Simulation summary

aqueous cleavage of the Si-O bond of Si(OH)3-OAl(OH)3⁻ (a cluster model of a silicate of Al) by water (helped by H3PO4), 3 extra explicit H2O, [etchant] = 1 M, associative pathway by ωB97M-V/C-PCM//B3LYP-D4 (remark: this method missed its lab check; in ωB97M-V/SMD it lies below a neighboring minimum, so is no barrier from that side; includes the metal's uptake of water; the metal may hold too few waters; forms with a further bridge, which can be much lower, were left out) -> Gibbs free energy of the first transition state (Si-O bond formation and H transfer) relative to the separated reactants at 25 °C 49.7 kJ mol⁻¹
In-Zn-O in the amorphous phase (In:Zn at. ratio 5:1), O atom (bonded to 3 In and 1 Zn at 2.06 to 2.25 Å), no defects, quench #5 by HSE06 on r2SCAN geometries (remark: such values missed their lab check; a learned potential made the glass) -> ¹⁷O quadrupolar coupling constant C_Q -3.85 MHz
freestanding HfO₂ membrane with (010) faces and 6 cation layers, derived from the polar oIII polymorph (Pca2_1), polar axis along c, under -3% biaxial strain, clean surfaces by one-shot HSE06 on r2SCAN+rVV10 orbitals and geometries (remark: not checked against measurements; it may have no barrier to the lower form; only metastable) -> surface energy σ (mean of both faces, relative to the equally strained crystal) 1.90 J/m2, formation energy from unstrained monoclinic (P21/c) bulk 651.0 meV per cation
Si-Si scission by NH₂O⁻(aq) (Si model cluster: SiH(OH)₂-SiH₃), 3 extra explicit H2O, [etchant] = 1 M, associative pathway by ωB97M-V/C-PCM//B3LYP-D4 (remark: this method missed its lab check) -> relative Gibbs energy of the pre-reactive complex (25 °C, separated reactants as zero) -34.4 kJ mol⁻¹, Gibbs free energy change at 25 °C from the separated reactants to transition state 1 (Si-O bond-forming step) 2.5 kJ mol⁻¹, G(first intermediate, adduct) − G(separated reactants) at 25 °C -14.2 kJ mol⁻¹, ΔG(TS2, Si–Si cleavage) vs. separated reactants at 25 °C -8.1 kJ mol⁻¹, relative free energy of the bond-cleaved second intermediate bearing a new group on its center (25 °C, sum of isolated reactants set to zero) -34.2 kJ mol⁻¹, Gibbs energy ΔG of transition state 3 (hydrogen transfer step) with respect to infinitely separated reactants at 25 °C -30.6 kJ mol⁻¹
wurtzite AlN with Sr on 12.5% of the cation sites and Hf on 12.5% of the cation sites, stress-free, one quasi-random Al36Sr6Hf6N48 cell, single domain by HSE06 (remark: not checked against measurements) -> 33 component of the piezoelectric stress tensor e 1.34 C/m2, 31 component of the piezoelectric stress tensor e -0.58 C/m2, 15 component of the piezoelectric stress tensor e -0.32 C/m2, e31,eff of a substrate-clamped thin film -1.14 C/m2
interstitial O defect in the near-interface region of an amorphous HfO₂/monolayer WS₂ stack, 0.1 Å into the monolayer WS2 from interface 1, bonded to 1 S at charge 0, bonded to 1 H + 1 Hf at charge -2 by TASK (remark: one site in one model; a metastable level in HSE06; the defect moves or rebonds away from this site; the same calculation in HSE06 missed its lab check) -> trap level Et(-1/-2) measured from EV of the WS₂ monolayer 0.29 eV
HF/β-Si₃N₄(0001) (reconstructed, initially bare, HF coverage 4.7 nm⁻²), reaction HF(g) → HF(surface, split or whole), 1.50 nm^2 surface supercell by rev-vdW-DF2//r2SCAN+rVV10 (remark: not checked against measurements; a rebuilt layer, which a real surface needn't reach; its edge-sharing tetrahedra may be unusually reactive) -> integral reaction energy at this coverage, averaged from zero coverage -3.75 eV, mean energy change of the reaction on going from 2.7 nm⁻² to this coverage -3.70 eV
gaseous SiMe2(NMe2)2, name: bis(dimethylamino)dimethylsilane by G0W0@ωB97X-D3(BJ)//ωB97X-D3(BJ) -> ionisation energy of occupied level 7, counted from the highest, degenerate levels grouped 14.0 eV, ionisation energy of occupied level 8, counted from the highest, degenerate levels grouped 14.5 eV, ionisation energy of occupied level 9, counted from the highest, degenerate levels grouped 15.0 eV, ionisation energy of occupied level 10, counted from the highest, degenerate levels grouped 15.4 eV, ionisation energy of occupied level 11, counted from the highest, degenerate levels grouped 16.0 eV, ionisation energy of occupied level 12, counted from the highest, degenerate levels grouped 16.9 eV
amorphous indium gallium zinc oxide with an atomic ratio of In:Ga:Zn = 1:3:6, In atom (neighbours O at 2.06, 2.09, 2.10, 2.15 and 2.28 Å; nearest metal Zn at 2.66 Å; 4.02 Å from the defect) at an O vacancy with one H 2.8 Å away (charge 0; as H on metal; the missing O was bonded to 2 In, 1 Ga and 1 Zn; the metals nearest to the vacant site are In at 1.2 Å, Zn at 1.9 Å, Ga at 2.5 Å, In at 3.2 Å and Zn at 3.4 Å) by LAK on r2SCAN geometries (remark: not checked against measurements; a learned potential made the glass; it may ionize in a larger cell; the isotropic part lacks core polarization; this form is never the stable one in HSE06) -> isotropic ¹¹⁵In HFCC 121 MHz, smallest-magnitude eigenvalue of the In-115 hyperfine matrix 118 MHz, intermediate-magnitude principal value of the ¹¹⁵In hyperfine tensor 119 MHz, ¹¹⁵In HFCC (largest-magnitude principal component) 126 MHz
aqueous SiF₃-OSi(OH)F₂ + HF reaction (Si–O cleavage, SiO₂ cluster model), 3 extra explicit H2O, [etchant] = 1 M, associative pathway by PBE0-D3(BJ)/SMD//B3LYP-D4 (remark: this method missed its lab check) -> product-complex free energy at 25 °C, referenced to the free reactants 3.6 kJ mol⁻¹
P-4m2 phase of GaAlAs₂ in which tellurium substitutes for 6.25% of the arsenic atoms (1.4×10²¹ dopants per cm³), ordered-alloy model without spin-orbit coupling, periodic arrangement of neutral dopant atoms, undoped bulk r2SCAN cell dimensions by LAK on r2SCAN geometries (remark: the same calculation in HSE06 missed its lab check) -> c-axis electron conductivity mass of the pristine host under equivalent rigid-band n-type doping 0.424 mₑ, m_opt,⊥c (undoped host, RBA, matched electron concentration) 0.369 mₑ
GaAs, nearest-neighbor O_As–As_Ga pair, charge 0, spin 1/2, about C3v symmetry, nucleus: As with 4 Ga at 2.45 to 2.48 Å, 8.31 Å from the atom with the most spin, mean of 6 alike by DD-PBE0 on HSE06 geometries (remark: this charge is never the stable one; the cell is far too small for this state; the isotropic part lacks core polarization) -> A_iso(⁷⁵As) 60.9 MHz, ⁷⁵As anisotropic hyperfine constant b (A∥ = a + 2b) 2.45 MHz